Co2CuAl4 [I4/mmm], (101) surface, 11.0 Å film
functional: PBEsol
total magnetic moment per atom: 0.18 Bohr magnetons per atom

Fe<sub>5</sub>Ni<sub>6</sub>Ge [Immm]
functional: HSE06
remark: doubtful: the cells may be in different spin or electronic states, so their differences needn't come from the stated change
total magnetic moment per atom: 1.60 Bohr magnetons per atom

rutile VO<sub>2</sub>, (101) facet, 4.8 Å thick
functional: HSE03
total magnetic moment per atom: 0.33 Bohr magnetons per atom

CrRh<sub>3</sub> [Pm-3m]
functional: HSE06
total magnetic moment per atom: 0.47 Bohr magnetons per atom

Pr<sub>2</sub>NBi [P4/nmm], (100) facet, 4.6 Å thick
functional: r2SCAN
total magnetic moment per atom: 1.00 Bohr magnetons per atom

VAlO<sub>3</sub> [P2<sub>1</sub>/m], (100) facet, 4.9 Å thick
functional: vdW-DF2
remark: not the ground state
total magnetic moment per atom: 0.40 Bohr magnetons per atom

Ca2Co3O5 [Cmmm]
functional: r2SCAN
total magnetic moment per atom: 0.63 Bohr magnetons per atom

MnFe<sub>3</sub>Co<sub>2</sub> [Cmmm], (010) facet, 11.9 Å thick
functional: r2SCAN
total magnetic moment per atom: 2.53 Bohr magnetons per atom

CoNi3 [Imm2], (100) surface, 4.9 Å film
functional: r2SCAN
total magnetic moment per atom: 1.10 Bohr magnetons per atom

MnFe<sub>3</sub>Co [Cm], (010) facet, 3.9 Å thick
functional: r2SCAN
total magnetic moment per atom: 2.91 Bohr magnetons per atom

Ba<sub>2</sub>TiMnSe<sub>6</sub>, (10-10)-oriented slab, about 12 Å thick, with tellurium in place of the outermost selenium
functional: r2SCAN
total magnetic moment per atom: 0.29 Bohr magnetons per atom

Ba2TmCu3O6 (barium thulium copper oxide) [P4/mmm]
functional: PBEsol
total magnetic moment per atom: 0.17 Bohr magnetons per atom

CuO<sub>2</sub>Br, (11-20)-oriented slab, ~9 Å thick, indexed on the ordered crystal's axes, outermost Cu replaced by Ni
functional: r2SCAN
total magnetic moment per atom: 0.32 Bohr magnetons per atom

Hf2TiIrO8, (010) film, about 10 Å thick ({110} on the underlying tetragonal axes), with S for the outermost O
functional: TM
total magnetic moment per atom: 0.08 Bohr magnetons per atom

SrFe<sub>2</sub>O<sub>6</sub> [P-31m]
functional: TASK
remark: not the ground state
total magnetic moment per atom: 0.67 Bohr magnetons per atom

Ti<sub>2</sub>VO<sub>6</sub> [Pnnm], (100) facet, 4.7 Å thick
functional: r2SCAN
total magnetic moment per atom: 0.11 Bohr magnetons per atom

Ba<sub>2</sub>NiB<sub>2</sub>O<sub>6</sub> [C2/m], (100) facet, 12.3 Å thick
functional: HSE06
total magnetic moment per atom: 0.18 Bohr magnetons per atom

Ti<sub>4</sub>NiZn [P4/mmm], (110) facet, 8.4 Å thick
functional: r2SCAN
remark: doubtful
total magnetic moment per atom: 0.30 Bohr magnetons per atom

CrTiHfN<sub>3</sub> [P3m1], (11-20) facet, 6.1 Å thick
functional: r2SCAN
remark: not the ground state
total magnetic moment per atom: 0.40 Bohr magnetons per atom

Fe<sub>2</sub>Al<sub>3</sub> [I4/mmm], (001) facet, 14.2 Å thick
functional: PBEsol
total magnetic moment per atom: 0.00 Bohr magnetons per atom

NaGdSe<sub>2</sub> [R-3m]
functional: r2SCAN
total magnetic moment per atom: 1.75 Bohr magnetons per atom

Ce<sub>4</sub>N<sub>2</sub>Se<sub>3</sub>, (110)-oriented slab, about 8 Å thick, with sulfur in place of the outermost selenium
functional: PBEsol
total magnetic moment per atom: 0.38 Bohr magnetons per atom

Rh4CoGa5 [P4/mmm], (110) surface, 6.3 Å film
functional: HSE06
total magnetic moment per atom: 0.15 Bohr magnetons per atom

CrRu [Pm-3m]
functional: LDA
total magnetic moment per atom: 0.77 Bohr magnetons per atom

half-Heusler HoAuPb
functional: r2SCAN
total magnetic moment per atom: 1.21 Bohr magnetons per atom

VOF [Pnma], (001) facet, 10.3 Å thick
functional: HISS
total magnetic moment per atom: 0.67 Bohr magnetons per atom

Ti2Pt3Zn [C2/m], (100) surface, 4.1 Å film
functional: HSE06
total magnetic moment per atom: 0.03 Bohr magnetons per atom

FeIr<sub>2</sub> [C2/m]
functional: HSE12s
remark: not the ground state
total magnetic moment per atom: 1.40 Bohr magnetons per atom

Ag<sub>2</sub>RuBr<sub>6</sub> [R-3], atomically thin sheet, N = 2 layers
functional: HISS
total magnetic moment per atom: 0.22 Bohr magnetons per atom

Ca<sub>4</sub>FeO<sub>5</sub> [I4/m], (100) facet, 7.3 Å thick
functional: HSE06
total magnetic moment per atom: 0.40 Bohr magnetons per atom

SrReF<sub>6</sub> [Fm-3m]
functional: r²SCAN+rVV10
total magnetic moment per atom: 0.38 Bohr magnetons per atom

TlCrVI6 [P312], (11-20) surface, 3.5 Å film
functional: HSE06
total magnetic moment per atom: 0.67 Bohr magnetons per atom